DFT results

According to GGA-PBEsol, the (10-11) surface of RuIr2Co2 [R-3m] (9.1 Å film) has a surface energy σ of 3.1 J/m^2.

According to WC, tetragonal PdNi₂Si₂ [#127] has a density of electronic states g(E) within roughly 0.4 eV on either side of the Fermi level of 0.185 states/eV per atom.

According to r²SCAN+rVV10, the (100) surface of marcasite-type NiSe2 [Pnnm] (7.3 Å film) has a surface energy σ of 1.0 J/m^2.

At the r²SCAN level, monoclinic La₃YNi₄O₁₀ [#6] shows a formation energy from the elements of -2.5 eV/atom.

At the r²SCAN level, the (100) surface plane of tetragonal YPd₇Si₂ [#139] (d_slab = 6.0 Å) shows a density of electronic states g(E) within roughly 0.2 eV on either side of the Fermi level of 0.370 states/eV per atom.

According to GGA-PBEsol, the (101̄1) surface plane of trigonal Zr₁₀Ga₆N [#162] (d_slab = 8.7 Å) has a calculated band gap E_g of 0.0 eV.

At the HSE06+D3(BJ) level, the point defect S_As in triclinic As₂Te₃ [#2] (site fraction 1/18) shows an energy of substitution of 1.1 eV.

At the HSE06 level, MgH4O2At2 [C2/m] shows a calculated largest energy gap near the Fermi level of 3.703 eV and a calculated electronic gap between occupied and empty levels of 3.703 eV.

According to HSE06, the (100) surface plane of tetragonal MnPd₄Cu₄ [#139] (d_slab = 7.9 Å) has a magnetic moment per atom of 0.5 μB/atom.

At the r²SCAN+D3(BJ) level, the point defect Irᵢ[0] in tetragonal La₂VIr₄Si₃ [#115] (relative to the pure elements, supercell of 30 atoms) (remark: doubtful: it includes the strain energy of another functional's geometry) shows a formation energy E_f of 2.4 eV.

According to AM05, the point defect Zn_Mg[0] (site 2 of 3) in trigonal Mg₃HgZn₄Te₈ [#156] (relative to the pure elements, supercell of 48 atoms) (remark: doubtful: it includes the strain energy of another functional's geometry) has a formation energy E_f of 1.1 eV.

At the HISS level, Nb substituting for Ti (next to 8 Rh and 4 Ti) in Ti3IrRh2 [P4/mmm] (1 in 12) shows a density of electronic states g(E) within roughly 0.4 eV on either side of the Fermi level of 0.579 states/eV per atom.

At the GGA-PBEsol level, Sc3GeN [P4/mbm] shows a density of electronic states g(E) within roughly 0.2 eV on either side of the Fermi level of 0.729 states/eV per atom.

According to r²SCAN, the point defect V_Ti[0] (6-fold site) in hexagonal Ti₃InN₂ [#194] (relative to the pure elements, supercell of 48 atoms) has a formation energy E_f of 3.2 eV.

According to TM, Ti2AlC MAX phase [P63/mmc] has a density of electronic states g(E) within roughly 0.4 eV on either side of the Fermi level of 0.387 states/eV per atom.

At the GGA-PBEsol level, the (100) surface plane of tetragonal EuHBr [#129] (d_slab = 10.1 Å) shows a surface energy σ of 0.6 J/m^2.